| crystal | space group | case | method | result |
|---|---|---|---|---|
| germanium(II) sulfide | R3m | (11-20) surface plane, slab thickness = 22.6 Å | PBEsol | surface energy 0.35 J/m2 |
| δ′-niobium(III) nitride | - | C dopant on a N site (C(N)), 1 of 18 replaced | PBE | density of states within about 0.4 eV of the Fermi level 0.244 states/eV per atom |
| wurtzite SiGe | P63mc | (11-20) surface, 5.9 Å film, hydrogen-capped | r2SCAN | electron affinity 2.76 eV |
| CoHfNiSi₂ | I-4m2 | - | PBEsol | density of states within about 0.2 eV of the Fermi level 0.751 states/eV per atom |